compound; symmetry; system; method; remark; result
Cs₂FeCdC₆N₆; Fm3̄m, cubic; biaxially strained by -1.2% in the (001) plane; GGA-PBE; -; "strain energy Es 1.946 meV/atom; mean biaxial stress (tension positive) -1.272 GPa"
4H-Ge; P6₃/mmc, hexagonal; biaxially strained by +1.5% in the (0001) plane; r²SCAN; -; "strain energy Es 5.618 meV/atom; mean biaxial stress (tension positive) 2.483 GPa"
InGaPAs; Pmn2₁, orthorhombic; biaxially strained by +1% in the (001) plane; GGA-PBE; -; "strain energy Es 1.377 meV/atom; mean biaxial stress (tension positive) 0.911 GPa"
Pt₄SSe₄Te₃; Pm, monoclinic; applied [010]–[001] shear of +2.4%; PBE+D3(BJ); -; "strain energy Es 1.612 meV/atom; tangential stress 1.030 GPa"
BaSrTi₂O₆; Pmm2, orthorhombic; biaxially strained by -1% in the (100) plane; GGA-PBEsol; doubtful: the cell's symmetry or starting geometry may have kept it from a lower structure; "strain energy Es 2.431 meV/atom; mean biaxial stress (tension positive) -2.989 GPa"
V₃As₂Se₃; P6̄2m, hexagonal; applied [0001]–[11̄00] shear of +4.5%; PET-OMat-S (machine-learned potential); not the ground state; "strain energy Es 1.633 meV/atom; tangential stress 0.690 GPa"
PdPbBi; I4mm, tetragonal; biaxially strained by +1% in the (001) plane; LDA (VWN); doubtful: it includes the strain energy of another functional's geometry; strain energy Es 6.269 meV/atom
MgZnO₂; P3m1, trigonal; (101̄0) plane strained biaxially by +2%, remaining dimensions unchanged; PET-OMAD-S+D3(BJ) (machine-learned potential); -; "strain energy Es 7.955 meV/atom; mean biaxial stress (tension positive) 5.322 GPa"
Rb₄ZrSe₄; P4̄3m, cubic; biaxially strained by -2% in the (110) plane; GGA-PBEsol; -; "strain energy Es 2.669 meV/atom; mean biaxial stress (tension positive) -0.574 GPa"
Sc₄AlN₅; R3̄m, rhombohedral; uniaxial ε_[112̄0] = -1.5%, ε⊥ = 0; GGA-PBE; -; "strain energy Es 3.416 meV/atom; uniaxial stress σ (positive in tension) -6.490 GPa"
CoPtPdNi; Cmmm, orthorhombic; uniaxial ε_[001] = +1.5%, ε⊥ = 0; SevenNet-l3i5 (machine-learned potential); -; "strain energy Es 2.861 meV/atom; uniaxial stress σ (positive in tension) 4.400 GPa"
cubic Laves phase YIr₂; -; biaxially strained by +1% in the (001) plane; PET-MAD-S 1.6 (machine-learned potential); -; "strain energy Es 2.397 meV/atom; mean biaxial stress (tension positive) 2.126 GPa"
TaWS₄; -; nanosheet, uniaxial ε = +4.5% along the shortest lattice translation; CHGNet 0.3.0 (machine-learned potential); -; "strain energy Es 11.09 meV/atom; σ2D (uniaxial, tensile positive) 2.506 N/m"
Y3NiAlS7; P63; +2% biaxial strain in the (0001) plane, other dimensions held; GGA-PBE; not the ground state; "strain energy Es 7.058 meV/atom; mean biaxial stress (tension positive) 2.659 GPa"
Ni₂GeSi; P2₁/m, monoclinic; biaxially strained by +1.6% in the (100) plane; GGA-PBEsol; doubtful; strain energy Es 4.436 meV/atom
GeSiO4; P21/c; +1.5% uniaxial strain along [001], other dimensions held; PET-OMAD-S (machine-learned potential); -; "strain energy Es 2.562 meV/atom; uniaxial stress σ (positive in tension) 6.306 GPa"
As₂Te₃; C2/m, monoclinic; +0.8% [100] uniaxial strain; PBEsol+D3; -; "strain energy Es 0.314 meV/atom; uniaxial stress σ (positive in tension) 0.406 GPa"
CdMgBr₂I₂; Pmm2, orthorhombic; applied [010]–[001] shear of +2.4%; PBE+D3(BJ); -; "strain energy Es 0.452 meV/atom; tangential stress 0.170 GPa"
GaSe; -; nanosheet, uniaxial ε = +1.5% along the shortest lattice translation; LDA; -; "strain energy Es 1.359 meV/atom; σ2D (uniaxial, tensile positive) 1.065 N/m"
TiSi2O6; C2; -3% biaxial strain in the (001) plane; rigid-ion Morse (force field); -; "strain energy Es 5.705 meV/atom; mean biaxial stress (tension positive) -2.230 GPa"
Zr₂SnSiO₈; I4̄m2, tetragonal; biaxially strained by -1% in the (001) plane; CHGNet 0.3.0+D3(BJ) (machine-learned potential); -; "strain energy Es 2.195 meV/atom; mean biaxial stress (tension positive) -2.797 GPa"
rock-salt NbC; Fm3̄m, cubic; biaxially strained by +1.5% in the (001) plane; MEAM (force field); -; "strain energy Es 9.156 meV/atom; mean biaxial stress (tension positive) 7.992 GPa"
WS₂; P6₃/mmc, hexagonal; (0001) plane strained biaxially by +4.5%, remaining dimensions unchanged; SevenNet-l3i5+D3(BJ) (machine-learned potential); -; "strain energy Es 59.30 meV/atom; mean biaxial stress (tension positive) 11.09 GPa"
ZnWO₄; P2/c, monoclinic; (001) plane strained biaxially by +1%, remaining dimensions unchanged; GGA-PBE; -; "strain energy Es 1.598 meV/atom; mean biaxial stress (tension positive) 2.554 GPa"
NaBaHfBiO6; F-43m; -1.5% uniaxial strain along [110]; r²SCAN; -; "strain energy Es 2.149 meV/atom; uniaxial stress σ (positive in tension) -3.294 GPa"
In₅Ga₃O₁₂; P1, triclinic; biaxially strained by +1% in the (001) plane; GGA-PBE; -; "strain energy Es 1.455 meV/atom; mean biaxial stress (tension positive) 2.219 GPa"
Ba₃ZrTi₂O₉; P4/mmm, tetragonal; biaxially strained by -3% in the (100) plane; SevenNet-0 (machine-learned potential); -; "strain energy Es 26.53 meV/atom; mean biaxial stress (tension positive) -10.77 GPa"
rock-salt HfN; Fm3̄m, cubic; -1% [001] uniaxial strain; SevenNet-0 (machine-learned potential); -; "strain energy Es 1.464 meV/atom; uniaxial stress σ (positive in tension) -4.113 GPa"
anatase TiO₂; -; biaxially strained by +0.75% in the (001) plane; Buckingham (force field); -; "strain energy Es 1.674 meV/atom; mean biaxial stress (tension positive) 3.125 GPa"
RuV₃O₈; Cmmm, orthorhombic; -0.5% [001] uniaxial strain; PET-OMat-S (machine-learned potential); doubtful: it relaxed to a cell whose proportions differ from the given one's by over 8%; "strain energy Es 0.160 meV/atom; uniaxial stress σ (positive in tension) -1.047 GPa"
Ge₄S₃Se₅; C2, monoclinic; biaxially strained by -1% in the (001) plane; LDA; -; "strain energy Es 1.192 meV/atom; mean biaxial stress (tension positive) -0.749 GPa"
Sc₅GaN₆; P4/mmm, tetragonal; (001) plane strained biaxially by +2%, remaining dimensions unchanged; MACE-MPA-0+D3(BJ) (machine-learned potential); -; "strain energy Es 12.37 meV/atom; mean biaxial stress (tension positive) 8.464 GPa"